Within DFT-r2SCAN, a (101)-oriented AuPt3Ca4 surface [P4/mmm] (terminated by half a plane of Pt, with 2 Ca beneath) is found to have a directionally averaged tensile surface stress of 0.9 N/m.
V_{Se}[0] in La2OSeF2 [R-3m] (selenium-rich environment) was studied in DFT-r2SCAN, where its E_f (unrelaxed) equals 5.03 eV and its change in net magnetic moment equals 0.0 μB.
a (100)-oriented ZrCl4 surface [P2/c] (Cl-terminated, with Cl and Zr beneath, from the bulk band edges) was studied in DFT-HSE06, where its valence band maximum below the vacuum level equals 8.81 eV.
Within DFT-r2SCAN, a (103)-oriented anti-ThCr2Si2-type BiLa2O2 surface (O-terminated, with La2Bi beneath) is found to have a vacuum work function of 2.81 eV.
The (0001) surface of TiNbC [P3m1] (ending in Nb over C) was studied in DFT-r2SCAN, where its vacuum work function equals 4.59 eV.
Within DFT-HSE06, V_{Si}–V_{N} in sinoite (Si2N2O) (remark: v_N–v_Si(-2) can rearrange into a lower defect; v_N–v_Si can rearrange into a lower defect) is found to have a net spin magnetic moment m_s at defect charge -2 of 1 μB.
Li on Zn's site in Cu2ZnSnSe4 [I-42m] was studied in r2SCAN with HSE06 band edges, where its (0/-) defect level above the top of the valence band equals 0.05 eV and its (0/-) defect level below the bottom of the conduction band equals 0.56 eV.
F_{Se} in VTl3Se4 [I-43m] (in the growth regime where the defect forms most readily) was studied in r2SCAN+rVV10 with HSE06 band edges, where its formation energy (E_F = E_g/2) equals 0.53 eV.